{"formula": "YPt3Ni2", "sg": "P6/mmm", "xc": "DFT-r2SCAN", "density of states within about 0.4 eV of the Fermi level [states/eV per atom]": 0.811}
{"formula": "Hf2FeIr2CoGa2", "sg": "P-4m2", "case": "neutral Fe-on-Co antisite, 32-atom cell", "xc": "DFT-PBEsol", "remark": "doubtful", "density of states within about 0.4 eV of the Fermi level [states/eV per atom]": 0.390, "spin polarisation near the Fermi level [%]": 12.08, "net spin moment of the cell [μB]": 2.725, "largest spin moment on one atom [μB]": 0.885}